Ba3Ru2O9(01-12) [#167], O termination above BaO by r2SCAN → sphere-integrated magnetisation of the outermost ruthenium atoms 0.81 Bohr magnetons
Mo5B2P(101) [#140], Mo termination above P and, on the other side, B termination above Mo by r2SCAN → averaged surface energy E_surf 2.87 J m⁻², mean direction-averaged surface stress (tensile positive) 2.7 N/m
Mg2CdO3(10-10) [#164], O (out of MgO) termination above Mg (out of MgO) and CdO, from the bulk band edges by r2SCAN → IP 8.0 eV
AsO2 [Pnma], (101) surface, ending in As over 2 O by r²SCAN+rVV10 → position of filled surface states above the valence band edge 0.91 eV, depth of empty surface states below the conduction band minimum 0.73 eV, mean in-plane tensile surface stress -0.8 N/m